Calculations on Mn2AlSb [P21] (+0.8% biaxial strain in the (100) plane) with DFT-PBE yield a calculated bandgap energy of 0.0 eV.
With PBE+D3(BJ), we obtain for W₃MoS₆Te₂ [Pm] (-0.75% (001) biaxial strain) a calculated smallest direct gap of 1.229 eV.
With DFT-r2SCAN, we obtain for Zr3HfO8 [P4/mmm] a harmonic average of the effective mass of holes over crystal directions of 0.718 mₑ.
In experiments on SiO2 (P3221), the band gap is 8.9 eV (hexagonal, direct). With r²SCANh, we obtain for alpha-quartz SiO2 [P3221] a calculated bandgap energy of 7.4 eV.